DFT (LDA) predicts that a substitutional As impurity at the S site (next to 2 Sn and 1 Zr) in ZrTiSn<sub>2</sub>S<sub>8</sub> [P2/m] (1 out of 16) (remark: doubtful: it relaxed to a cell whose proportions differ from the given one's by over 8%) has a N(E) within ~0.4 eV of E<sub>F</sub> of 0.294 states/eV per atom.
mBEEF gives neutral Al on the Sr site in Sr<sub>2</sub>Pt<sub>4</sub>AlSi<sub>3</sub> [P-4m2] (supercell size: 30 atoms) a N(E) within ~0.4 eV of E<sub>F</sub> of 0.443 states/eV per atom.
rSCAN gives a neutral O interstitial in TiTa5W6 [C2/m] (24-atom cell) a N(E) within ~0.4 eV of E<sub>F</sub> of 0.642 states/eV per atom.
AM05 gives Ba<sub>7</sub>GaBi<sub>2</sub>O<sub>2</sub> [I4/mmm] a N(E) within ~0.4 eV of E<sub>F</sub> of 0.456 states/eV per atom.
r2SCAN-L gives a neutral Pd monovacancy (site 2 of 3) in Nb<sub>2</sub>RuPd<sub>5</sub> [Pbam] (supercell size: 32 atoms) a N(E) within ~0.4 eV of E<sub>F</sub> of 0.660 states/eV per atom.
DFT (LDA) predicts that neutral Al on the Nb site in D022 NbAl<sub>3</sub> (supercell size: 36 atoms) has a N(E) within ~0.4 eV of E<sub>F</sub> of 0.270 states/eV per atom.
rMS-RPBEl predicts that Mo substituting for Sn in Cu3Sn [P63/mmc] (1 in 6) has a N(E) within ~0.4 eV of E<sub>F</sub> of 0.389 states/eV per atom.
SOGGA gives a substitutional Ge impurity at the Ga site (site 1 of 3) in FeGa [R-3m] (1 out of 13) a N(E) within ~0.4 eV of E<sub>F</sub> of 0.763 states/eV per atom, a spin polarisation of the electronic states near the Fermi level of -33.77 %, a net μ<sub>spin</sub> per cell of 22.99 μ_B and a largest single-site spin moment (m<sub>max</sub>) of 2.053 μ_B.